Simulation summary

Compound	Symmetry	System	Functional	Remark	Theoretical Eg [eV]
Sr2Pd3ZnGe4	P-4m2, #115	-	HSE06	-	0.0
Pb3Zn2Se2Te3	R3m, #160	-	PBEsol	-	0.0
FePb2C6P6	P-3, #147	-	HISS	-	1.7
Rh3Pb2S2	R-3m	-1.6% biaxial strain in the (0001) plane	PBEsol	-	0.0
TaMnCoAl	F-43m, #216	-	HSE06	-	1.5
C4H8N2O2Se	P-1, #2	+1% biaxial strain in the (010) plane, other dimensions held	HSE06+D3	-	3.4
Fe5GaGe2	I4/mmm	-	LDA	-	0.0
BaCaSnO4	Cmc2_1, #36	-	HSE06	-	4.3
Al2NP	R3m, #160	+1.6% biaxial strain in the (10-10) plane, other dimensions held	PBEsol+D3	-	0.0
CrVTiN3	P3m1, #156	-	PBEsol+DMFT	not the ground state	0.0
FeRhPd	P4/nmm, #129	-	PBEsol+SOC	-	0.0
Ca3Ta2O3Te4	P6_3, #173	-	PBEsol	-	0.0
In6TaVO8	Pmm2, #25	-0.8% biaxial strain in the (001) plane	HSE06	-	1.9
Ti6In2N	P-3m1, #164	at 1.5 GPa	r2SCAN+SOC	-	0.0
Pb6SSeTe4	Cm, #8	-2% biaxial strain in the (100) plane	r2SCAN+rVV10	-	0.6
indium disilicate	P2_1/m, #11	+1.5% uniaxial strain along [100]	HSE06	-	4.1